First-principles data

orthorhombic Mg5Pt6Al (Immm), (001)-oriented surface, 6.2 Å thick layer; DFT-r2SCAN; E_vac − EF 4.20 eV
PtAuGa2, (110) film, about 9 Å thick, orientation given in the ordered crystal's axes, with indium in place of the outermost gallium; MS1; E_vac − EF 4.01 eV
Sr2FeNbO6 (P21/c), neutral Sr vacancy, 40-atom cell; DFT-r2SCAN (remark: not the ground state; doubtful); total magnetic moment per cell 18 Bohr magnetons; maximum spin magnetic moment on a single atom 3.824 Bohr magnetons
Co2Ni3Al2 (C2/m), neutral Ni vacancy (next to 4 Al, 5 Co and 3 Ni), 28-atom cell; DFT-HSE06; D(E) averaged from about 0.4 eV below to about 0.4 eV above EF 0.304 states/eV per atom; spin polarization P close to the Fermi level -17.61 %; total magnetic moment per cell 18.7 Bohr magnetons; maximum spin magnetic moment on a single atom 2.061 Bohr magnetons
Ca3Cu7Ga2 (C2/m), neutral Ca vacancy (20-fold site), 36-atom cell, from the pure elements; r2SCAN+rVV10; defect formation enthalpy ΔHf 1.65 eV
tetragonal Sr2AlBiO6 (I4/m), neutral V_O center (6-fold site), 30-atom supercell; DFT-PBEsol (remark: doubtful); computed width of the largest electronic gap close to EF 0.696 eV
tetragonal HfTa4Si3 (I4/mcm), (101)-oriented surface, 6.8 Å thick layer; DFT-PBEsol; computed electronic band gap 0.00 eV
trigonal Mg2SiO4 (P-3m1), H_O center (site 1 of 2), 1 out of 24; optB86b-vdW; computed width of the largest electronic gap close to EF 3.304 eV; computed HOMO-LUMO gap 0.936 eV [experimental value: undoped Mg2SiO4 (forsterite, Pnma): optical gap 7.5 eV (single crystal, onset of absorption, possibly excitonic, band gap may be higher, optical transmission)]
trigonal Ba2H3I (P-3m1), (11-20)-oriented surface, 11.1 Å thick layer; HLE16; IP 4.65 eV
orthorhombic MoN (Cmcm); vdW-DF-cx; D(E) averaged from about 0.4 eV below to about 0.4 eV above EF 0.407 states/eV per atom
rhombohedral Pt16GaCu15 (R-3m); DFT-r2SCAN; D(E) averaged from about 0.4 eV below to about 0.4 eV above EF 0.469 states/eV per atom
tetragonal ZrMnGe2 (P4/nmm), (101)-oriented surface, 10.4 Å thick layer; HISS; magnetization M 0.98 μB/atom
hexagonal BaZnGa (P6_3/mmc); DFT-r2SCAN; heat of formation -0.37 eV/atom
ScSbSe, (110) film, ~11 Å thick, indexed on the ordered crystal's axes; DFT-HSE06; D(E) averaged from about 0.2 eV below to about 0.2 eV above EF 0.318 states/eV per atom
trigonal Sr2PtSn6 (P-3m1), (0001)-oriented surface, 18.0 Å thick layer; DFT-PBEsol (remark: doubtful: the cells may differ in a second way, such as a distortion that only some of them made, so their differences needn't come from the stated change); E_vac − EF 4.48 eV
orthorhombic K2MgH3F (Immm), (010)-oriented surface, 10.1 Å thick layer; HISS; computed electronic band gap 3.70 eV
monoclinic ordered Cd0.2Hg0.2Zn0.6Se (Cm); DFT-HSE06 (remark: doubtful); k at 589 nm 0.291
cubic Hf3N4 (I-43d), Pd substituting for Hf, 16.7% Pd; DFT-HSE06; computed HOMO-LUMO gap 0.781 eV
Mg2Mo4Ni5Rh (I4/mmm); DFT-r2SCAN; heat of formation -0.03 eV/atom
AgCu9 (Pmmm), (110) surface, 8.3 Å film; DFT-PBEsol; E_vac − EF 4.84 eV
orthorhombic Y2Pt3Pd3 (Pmmm), Ag_Pt center (site 3 of 3), 1 out of 12; MACE-MPA-0 (machine-learned potential); substitution energy 0.62 eV
tetragonal AgZn2Ga (P4/mmm), (110)-oriented surface, 7.2 Å thick layer; MACE-MPA-0 (machine-learned potential); surface energy γ 0.43 J/m2
orthorhombic SnGe2Se2Te (Cmc2_1), (110)-oriented surface, 5.7 Å thick layer; DFT (LDA); computed electronic band gap 0.89 eV
tetragonal BaMgAu (P4/nmm), (101)-oriented surface, 11.9 Å thick layer; DFT (LDA); D(E) averaged from about 0.2 eV below to about 0.2 eV above EF 0.800 states/eV per atom
PdAgSn2 (P-3m1), (10-10) surface, 10.8 Å film; DFT-HSE06 (remark: doubtful: it includes the strain energy of another functional's geometry); surface energy γ 0.80 J/m2
monoclinic MgAg2SiSSe3 (Cm); SevenNet-0+D3(BJ) (machine-learned potential); softest optical mode frequency at q = 0 (negative if unstable) 23.26 cm^-1
orthorhombic YScGe2 (Pmc2_1); DFT-HSE06; D(E) averaged from about 0.2 eV below to about 0.2 eV above EF 0.363 states/eV per atom
monoclinic Ti2PdSi2 (C2/m), neutral Si_Pd center, 30-atom supercell; DFT-HSE06; D(E) averaged from about 0.4 eV below to about 0.4 eV above EF 0.426 states/eV per atom
monoclinic AlGaS3 (Cc); DFT-r2SCAN; directional harmonic mean hole mass ⟨1/mh*⟩⁻¹ 0.775 m_e; G_VRH 21.82 GPa; E_Hill 53.95 GPa; mixing energy relative to Ga2S3 and Al2S3 in the I41md structure 2.714 meV per atom; Poisson's ratio (Voigt–Reuss–Hill average) 0.236; polycrystalline longitudinal sound velocity 4.880 km s⁻¹
Sc2BiO (P4/nmm), neutral Sc vacancy (10-fold site), 32-atom cell, from the pure elements; DFT-HSE06 (remark: doubtful: it includes the strain energy of another functional's geometry); defect formation enthalpy ΔHf 0.84 eV
monoclinic K2YSbTe4 (P2/m); DFT-HSE06; computed width of the largest electronic gap close to EF 1.697 eV; computed HOMO-LUMO gap 1.697 eV
tetragonal SrCo2N2 (I4/mcm), neutral B_i center, vs. pure elements, 30 atoms/cell; DFT-r2SCAN; defect formation enthalpy ΔHf 1.08 eV